First-principles data

| Formula | Symmetry | Case | Method | Remark | Result |
|---|---|---|---|---|---|
| orthorhombic PtSbTe | Pmn21 | - | DFT-HSE06 | - | density of states within about 0.2 eV of the Fermi energy 0.433 states/eV per atom |
| hexagonal Pt6Ge2Si | P-62m | - | DFT-PBEsol | - | density of states within about 0.2 eV of the Fermi energy 0.217 states/eV per atom; Hill shear modulus 46.00 GPa; E_VRH 128.9 GPa; C11 275.4 GPa; C12 214.0 GPa; C13 192.0 GPa |
| cubic MnPd7 | Fm-3m | - | DFT (LDA) | not the ground state | density of states within about 0.2 eV of the Fermi energy 1.412 states/eV per atom; maximum local spin moment 3.823 μ_B |
| MoIr5 | Cmmm | - | HSE12s | - | density of states within about 0.2 eV of the Fermi energy 0.483 states/eV per atom |
| PtIn2 | Fm-3m | +0.75% uniaxial strain along [110] | r2SCAN+SOC | - | density of states within about 0.2 eV of the Fermi energy 0.370 states/eV per atom; avg. Fermi velocity v_F 11.33 10⁵ m/s; strain energy E_s 0.327 meV/atom; longitudinal stress in uniaxial tension (+) or compression (−) 0.646 GPa |
| rhombohedral Ba2NiGe | R3m | constrained to the Ba2PdGe lattice | BEEF-vdW | - | density of states within about 0.2 eV of the Fermi energy 0.926 states/eV per atom; avg. Fermi velocity v_F 2.188 10⁵ m/s |
| tetragonal CaLa2Zn3 | P4/mmm | - | BEEF-vdW | - | density of states within about 0.2 eV of the Fermi energy 0.846 states/eV per atom |
| hexagonal BaSi2 (barium silicide) | P6/mmm | -3% equibiaxial strain in (11-20) | M06-SX | - | density of states within about 0.2 eV of the Fermi energy 0.401 states/eV per atom; avg. Fermi velocity v_F 8.417 10⁵ m/s; mean in-plane stress σ_∥ (positive = tensile) -3.663 GPa |
| cubic WO2 (tungsten(IV) oxide) | Fm-3m | 5 GPa | WC | - | density of states within about 0.2 eV of the Fermi energy 1.421 states/eV per atom; avg. Fermi velocity v_F 2.112 10⁵ m/s |
| monoclinic TaPd5 | C2/m | - | DFT-r2SCAN | - | density of states within about 0.2 eV of the Fermi energy 0.452 states/eV per atom |
| tetragonal YScGa | P4/nmm | constrained to the YScSn lattice | HSEsol | - | density of states within about 0.2 eV of the Fermi energy 0.783 states/eV per atom |
| rhombohedral CuInTe2 (copper indium ditelluride) | R3m | - | DFT (LDA) | - | density of states within about 0.2 eV of the Fermi energy 0.152 states/eV per atom; avg. Fermi velocity v_F 3.885 10⁵ m/s |
| Sc3TaO | Pm-3m | - | DFT-HSE06 | - | density of states within about 0.2 eV of the Fermi energy 1.110 states/eV per atom |
| Ti2Nb2CN3 | Imm2 | - | HSE12+SOC | - | density of states within about 0.2 eV of the Fermi energy 0.298 states/eV per atom |
| orthorhombic Pb2CuS3 | Immm | - | DFT (LDA) | - | density of states within about 0.2 eV of the Fermi energy 0.187 states/eV per atom |
| rhombohedral LaTiN2 | R-3m | - | DFT-PBEsol | - | density of states within about 0.2 eV of the Fermi energy 0.302 states/eV per atom; avg. Fermi velocity v_F 6.289 10⁵ m/s; Hill shear modulus 117.9 GPa; E_VRH 294.0 GPa; C11 302.7 GPa; C12 85.03 GPa |